Relaxed structures from a DFT study of cleavage through a sheet of Ta on Co sites in the (111) plane of CoSi2 (Fm-3m); fluorite-type structure, 2.05 Ta per nm² or 1 per 4 primitive cells of the plane, neutral cell, cut between atomic planes 1.53 Å apart, with Si outermost on both sides

They can include metastable forms, forms that only their symmetry keeps from distorting, and reference structures, such as a clean host or a free molecule. Many lattices were held, and may come from another functional. Learned potentials proposed many of the starting structures, and made any amorphous part.

A slab (15 Co, 32 Si and 1 Ta atoms), relaxed in r2SCAN with the first 16 atoms held:
48
Lattice="7.5133 0 0 3.7567 6.5068 0 0 0 23.2" pbc="T T F"
Co 3.758 2.168 10.084
Co 7.514 2.168 10.084
Co 5.636 5.422 10.084
Co 9.393 5.422 10.084
Si 0.001 -0.001 10.851
Si 3.758 -0.001 10.851
Si 1.879 3.253 10.851
Si 5.636 3.253 10.851
Si 3.758 2.168 12.385
Si 7.514 2.168 12.385
Si 5.636 5.422 12.385
Si 9.393 5.422 12.385
Co 0.001 -0.001 13.151
Co 3.758 -0.001 13.151
Co 1.879 3.253 13.151
Co 5.636 3.253 13.151
Si 0.001 -0.001 6.366
Si 1.878 3.252 6.372
Si 5.635 3.254 6.372
Si 7.515 6.506 6.372
Co 1.879 1.085 7.022
Co 5.635 1.083 7.022
Co 3.758 4.337 7.022
Co 7.514 4.337 7.028
Si 3.758 2.168 7.784
Si 7.514 2.168 7.785
Si 5.635 5.422 7.785
Si 9.393 5.422 7.785
Si 1.878 1.085 9.317
Si 5.636 1.082 9.317
Si 3.759 4.338 9.317
Si 7.514 4.337 9.322
Si 5.618 1.021 13.87
Si 1.834 1.131 13.87
Si 3.821 4.353 13.87
Si 7.514 4.337 13.986
Si 0.001 -0.001 15.43
Si 3.443 0.085 15.405
Si 5.719 2.938 15.405
Si 2.11 3.483 15.405
Co 5.431 0.701 16.186
Co 1.65 1.453 16.186
Co 4.192 4.352 16.186
Ta 7.514 4.337 16.638
Si 3.758 2.168 16.8
Si 7.126 1.851 17.08
Si 9.861 5.244 17.08
Si 5.555 5.917 17.08

A periodic cell of the crystal with a sheet of the guest (Co15TaSi32), relaxed in r2SCAN with its height free:
{"group": "R-3m", "cell": {"a": 7.513, "c": 37.604}, "sites": [["Co", "3b", 0, 0, 0.5], ["Co", "6c", 0, 0, 0.2495], ["Co", "9d", 0, 0.5, 0.5], ["Co", "9e", 0, 0.5, 0], ["Co", "18h", 0.0039, 0.5019, 0.2485], ["Si", "6c", 0, 0, 0.0685], ["Si", "6c", 0, 0, 0.1876], ["Si", "6c", 0, 0, 0.3106], ["Si", "6c", 0, 0, 0.4394], ["Si", "18h", 0.0001, 0.5001, 0.813], ["Si", "18h", 0.0018, 0.5009, 0.4391], ["Si", "18h", 0.0037, 0.5018, 0.9364], ["Si", "18h", 0.0317, 0.5158, 0.3087], ["Ta", "3a", 0, 0, 0]]}

A periodic cell of the crystal with a sheet of the guest (15 Co, 32 Si and 1 Ta atoms), relaxed in r2SCAN with its height free:
48
Lattice="7.5133 0 0 3.7567 6.5068 0 -3.7567 -2.1689 12.4248" pbc="T T T"
Si 1.882 3.382 0.741
Si 3.616 -0.018 0.835
Si 5.68 3.147 0.849
Si 7.252 0.09 1.12
Co 1.697 1.157 1.395
Co 3.788 4.402 1.425
Co 7.489 4.314 1.545
Co 5.401 1.083 1.763
Si 3.577 2.25 2.313
Si 5.624 5.458 2.323
Si 7.389 2.191 2.433
Si 9.329 5.377 2.413
Si 1.817 1.119 3.825
Si 3.757 4.364 3.83
Si 7.491 4.34 3.898
Si 5.605 1.082 4.01
Co 3.689 2.202 4.599
Co 5.631 5.469 4.595
Co 7.484 2.181 4.688
Co 9.399 5.383 4.682
Si -0.001 0.003 5.436
Si 3.755 0.019 5.402
Si 5.594 3.291 5.39
Si 1.842 3.238 5.486
Si 1.937 -1.032 6.899
Si 3.746 2.187 6.923
Si -1.84 -1.14 6.974
Si -0.03 2.189 6.963
Co 0.033 -0.008 7.746
Co 3.862 0.034 7.697
Co 5.578 3.34 7.684
Co 1.847 3.175 7.837
Si 1.965 0.961 8.508
Si 5.722 1.19 8.456
Si 3.693 4.341 8.516
Si 7.484 4.379 8.469
Si 0.139 -0.058 10.016
Si 4.131 0.086 9.958
Si 5.525 3.445 9.966
Si 2.046 2.843 10.067
Co 5.934 1.396 10.794
Co 2.197 0.658 10.898
Co 3.555 4.297 10.897
Ta 7.705 4.283 11.119
Si -1.657 -0.678 11.607
Si 0.417 1.823 11.621
Si 3.867 2.118 11.646
Si 1.686 -1.284 11.873
